[r2SCAN+U] elpasolite Rb2KFeF6: magnetic polarization J = 0.33 T
[r2SCAN] FeGaGe (Fddd): magnetic polarization J = 0.52 T, spin polarization P at the Fermi energy = -18 %